DFT results

clean (100) face of TiN versus amorphous Si₃N₄ carrying 4.3 NH₂ and 4.3 NH groups per square nanometer, initial uptake of tricarbonyl(2,3-dimethylbutadiene)ruthenium after the inhibitor trimethoxy(propyl)silane (100 Pa; a full layer wherever it stays), gas-phase precursor at a pressure of 10 Pa | transition-state theory on rev-vdW-DF2//r2SCAN+rVV10 (no better than guessing on published processes) (remark: this method missed its lab check on sticking probabilities; first steps on ideal surfaces, not a film's selectivity; one patch of a glass that a learned potential made; the limits are for a further step that takes 1 s or no time; the slab has a lower form; this approach missed its lab check on selectivity) | lower limit of log10 of the uptake rate on TiN(100) over that on Si₃N₄ at 150 °C: 15.7 | lower limit of log10 of the uptake rate on TiN(100) over that on Si₃N₄ at 250 °C: 12.1 | lower limit of log10 of the uptake rate on TiN(100) over that on Si₃N₄ at 350 °C: 9.7 | log10 of the TiN(100)/Si₃N₄ uptake rate ratio, upper limit, at 150 °C: 17.1 | log10 of the TiN(100)/Si₃N₄ uptake rate ratio, upper limit, at 250 °C: 13.4 | log10 of the TiN(100)/Si₃N₄ uptake rate ratio, upper limit, at 350 °C: 10.9